First-principles data

Ag3Au7Sn2 (#10) / r²SCAN / small-sphere absorption in water over the 400–700 nm range: 24 μm²/μm³ / small-sphere absorption in water over the 700–1350 nm range: 1.9 μm²/μm³
Cu2NiV3(PO4)6 (#1) / HSE06 / calculated minimum direct energy gap: 2.33 eV
CoAgZn6 (#123) / r²SCAN / μ_Co: 1.49 μB
C15H9NO4 (#2) / r2SCAN + SOC / spin splitting of the valence band: 0.00 meV / α (VB spin splitting): 0.00 eV Å / magnitude of the conduction-band spin splitting: 0.00 meV / k-linear conduction-band spin-splitting coefficient: 0.00 eV Å
Er2Al3Ge4 (#64) / r²SCAN / interband ε2 at 3 eV: 24 / interband ε2 at 5 eV: 8.2
BaAg2GaSn (#129) / r²SCAN / mean Bader basin volume V_Bader of Ba: 27.2 Å3 / mean Bader basin volume V_Bader of Ag: 24.5 Å3 / mean Bader basin volume V_Bader of Ga: 20.9 Å3 / mean Bader basin volume V_Bader of Sn: 28.2 Å3
Sc5HfCu6 (#65) / r²SCAN / CIELAB lightness L*: 69 / CIELAB a* (+ red, − green): 4 / CIE b*: 10 / C*: 11
CaSc2HfS6 (R3) / r²SCAN / occupation n_3d per Sc atom: 1.6 / occupation n_5d per Hf atom: 2.5 / occupation n_3p per S atom: 4.9 / band center ε_3p − E_VBM of occupied S states: -2.01 eV